orthorhombic Ir$_{2}$S$_{3}$ (iridium sesquisulfide) (Pbcn) | r2SCAN+rVV10 | mass density: 10.19 g/cc | decomposition energy (negative if stable): -25 meV atom⁻¹ | cohesion energy: 5.40 eV atom⁻¹ [measured: density 10.2 g/cm³ (orthorhombic, 298 K), cohesive energy 5.06 eV per atom]
monoclinic sodium hexafluoroscandate | DFT-r2SCAN | net magnetic moment μ: 0.00 μB per atom
hexagonal strontium hydride (Sr$_{2}$H$_{3}$) (P6$_{3}$/mmc) | DFT-r2SCAN | mean atomic volume: 17.0 Å3/atom
orthorhombic manganese cobalt hydride (MnCo$_{2}$H$_{3}$) (Pnma) | DFT-r2SCAN | ΔH$_{f}$: -0.01 eV atom⁻¹